First-principles data

As measured, Mn3Ge (D0_22, I4/mmm) has a saturation moment per atom of 0.23 μB (298 K, composition Mn3.4Ge). With SCAN, we obtain for Mn3Ge (space group Pm-3m) a net magnetization of 1.77 μB per atom.